{"formula": "Ba₆Se₅S", "sg": "C2/m", "xc": "r²SCAN+rVV10", "electrons per atom (filled shells, Ba 5p)": 6.0, "band centre from the valence band top (filled shells, Ba 5p) [eV]": -11.87, "electrons per atom (filled shells, Se 4p)": 5.5, "band centre from the valence band top (filled shells, Se 4p) [eV]": -0.81, "electrons per atom (filled shells, S 3p)": 5.5, "band centre from the valence band top (filled shells, S 3p) [eV]": -0.97}
{"formula": "Mg-Zr-Rh compound MgZrRh₂", "sg": "P4/mmm", "xc": "r2SCAN meta-GGA", "absorption of a small sphere in water (400 to 700 nm) [μm²/μm³]": 14, "absorption of a small sphere in water (700 to 1350 nm) [μm²/μm³]": 4.0}
{"formula": "hafnium copper silicide Hf₃CuSi₃", "sg": "C2/m", "xc": "r2SCAN meta-GGA", "bulk modulus [GPa]": 163}
{"formula": "tantalum vanadium oxide TaV₂O₆", "sg": "P1", "xc": "r²SCAN+U", "magnetic moment [μB/atom]": 0.00}
{"formula": "La2Ir3ZnAl4", "sg": "P-4m2", "xc": "r2SCAN meta-GGA", "interband ε2 (0.5 eV)": 62, "interband ε2 (0.75 eV)": 42, "interband ε2 (1 eV)": 30, "interband ε2 (1.25 eV)": 24, "interband ε2 (1.5 eV)": 26, "interband ε2 (2 eV)": 17}
{"formula": "La-Ru-Pd-Pt compound La₆RuPdPt₂", "sg": "R3", "xc": "r2SCAN meta-GGA", "width of hyperbolic range [eV]": 0.00, "mean interband ε2 from 800 to 2500 nm": 36}
{"formula": "Sc-Rh-Pd compound Sc₆Rh₂Pd", "sg": "Fmmm", "xc": "r2SCAN meta-GGA", "field gradient Vzz (Rh) [×10²¹ V/m²]": -2.49, "field gradient's asymmetry (Rh)": 0.18, "field gradient Vzz (Pd) [×10²¹ V/m²]": 0.57, "field gradient's asymmetry (Pd)": 0.91, "quadrupole coupling size (Pd) [MHz]": 9.14, "highest NQR line (Pd) [MHz]": 2.45}
{"formula": "yttrium technetium oxide Y₅Tc₂O₁₂", "sg": "C2/m", "xc": "r2SCAN meta-GGA", "electron density of states mass [m_e]": 8.4, "effective density of conduction states at 300 K [per cm³]": 6.1e+20, "distance to the next conduction band of its spin [eV]": 0.94, "hole mass [m_e]": 4.6, "hole density of states mass [m_e]": 5.6, "effective density of valence states at 300 K [per cm³]": 3.3e+20}
{"formula": "V6RhSn", "sg": "Pm-3", "xc": "r2SCAN meta-GGA", "unscreened plasma energy of free electrons [eV]": 2.38, "lowest plasmon [eV]": 18.12, "plasmonic quality −ε1/ε2 at 633 nm": 0.24, "sunlight absorbed by an opaque piece [%]": 34, "daylight through a 10 nm film [%]": 14, "mean interband ε2 from 800 to 2500 nm": 62}
{"formula": "FeB₂O₄", "sg": "P1̄", "xc": "r²SCAN+U", "bulk over shear modulus": 2.02, "longitudinal sound speed [km/s]": 8.43, "transverse sound speed [km/s]": 4.60, "mean sound speed [km/s]": 5.14, "Debye temperature [K]": 761, "minimum lattice thermal conductivity [W/(m K)]": 2.4}
{"formula": "chromium nitride Cr₃N", "sg": "C222₁", "xc": "r2SCAN meta-GGA", "bulk modulus [GPa]": 124}
{"formula": "Ca-Mg-Cu-Ga compound Ca₂MgCu₃Ga₄", "sg": "P4̄m2", "xc": "r2SCAN meta-GGA", "interband ε2 (0.5 eV)": 76, "interband ε2 (0.75 eV)": 37, "interband ε2 (1 eV)": 25, "interband ε2 (1.25 eV)": 18, "interband ε2 (1.5 eV)": 16, "interband ε2 (2 eV)": 11}
{"formula": "Mn-Pd-Pt compound MnPd₄Pt₄", "sg": "I4/mmm", "xc": "r2SCAN meta-GGA", "shear modulus [GPa]": 69.3, "Young's modulus [GPa]": 187, "Poisson ratio": 0.35, "density [g/cm³]": 15.5, "hydrostatic bulk modulus [GPa]": 207, "universal anisotropy index": 1.0}
{"formula": "gadolinium magnesium copper arsenide GdMgCuAs₂", "sg": "P3m1", "xc": "r2SCAN meta-GGA", "electrons per atom (filled shells, Gd 5d)": 2.1, "electrons per atom (filled shells, Gd 4f)": 7.1, "band centre from the valence band top (filled shells, Gd 4f) [eV]": -5.63, "electrons per atom (filled shells, Cu 3d)": 9.8, "band centre from the valence band top (filled shells, Cu 3d) [eV]": -2.74, "electrons per atom (filled shells, As 4s)": 1.6}
{"formula": "Cr-Ni-Rh-Ir compound CrNiRhIr", "sg": "Pmm2", "xc": "r2SCAN meta-GGA", "reflectance (450 nm) [%]": 65, "reflectance (550 nm) [%]": 68, "reflectance (633 nm) [%]": 69, "reflectance (650 nm) [%]": 69}
{"formula": "gadolinium aluminum vanadium sulfide Gd₃AlVS₇", "sg": "P6₃", "xc": "r2SCAN meta-GGA", "volume [Å³/atom]": 21.0}
{"formula": "Sc-Cu-In compound Sc₄CuIn₃", "sg": "P4/mmm", "xc": "r2SCAN meta-GGA", "plasma frequency [eV]": 3.41, "rms Fermi velocity [×10⁵ m/s]": 3.84, "resistivity times mean free path [×10⁻¹⁶ Ω m²]": 17.5, "lowest plasma frequency [eV]": 2.95, "highest plasma frequency [eV]": 3.63, "resistivity times mean free path along best axis [×10⁻¹⁶ Ω m²]": 15.5}
{"formula": "C₄H₆N₆O", "sg": "Cc", "xc": "r²SCAN+rVV10", "electron mass (at 33° from the normal to the bc plane) [m_e]": 4.6, "electron mass (at 15° from [10−1]) [m_e]": 9.8, "electron mass (along b) [m_e]": 41}
{"formula": "Ag2Br2F", "sg": "Pnma", "xc": "r2SCAN meta-GGA", "field gradient Vzz (F) [×10²¹ V/m²]": 10.5, "field gradient's asymmetry (F)": 0.79}
{"formula": "CuNaP₂O₇", "sg": "Cc", "xc": "r2SCAN meta-GGA", "electron mass (along c) [m_e]": 2.1, "electron mass (along b) [m_e]": 8.8, "electron mass (normal to the bc plane) [m_e]": 19}
{"formula": "MgCd3Se4", "sg": "P-43m", "xc": "r²SCAN+rVV10", "mean Bader basin volume (Mg) [Å³]": 6.9, "mean Bader basin volume (Cd) [Å³]": 22.1, "mean Bader basin volume (Se) [Å³]": 37.3}
{"formula": "RuPt2", "sg": "I4/mmm", "xc": "r2SCAN meta-GGA", "unscreened plasma energy of free electrons [eV]": 6.73, "least unscreened plasma energy over polarisations [eV]": 5.32, "plasmonic quality −ε1/ε2 at 633 nm": 0.88, "sunlight absorbed by an opaque piece [%]": 21, "daylight through a 10 nm film [%]": 12, "width of hyperbolic range [eV]": 0.00}
{"formula": "Au2Ga", "sg": "P21/m", "xc": "r2SCAN meta-GGA", "interband ε2 (0.5 eV)": 76, "interband ε2 (0.75 eV)": 46, "interband ε2 (1 eV)": 34, "interband ε2 (1.25 eV)": 23, "interband ε2 (1.5 eV)": 19, "interband ε2 (2 eV)": 19}
{"formula": "Rb₆OTe₂", "sg": "P3̄m1", "xc": "r²SCAN+rVV10", "formation energy [eV/atom]": -1.22}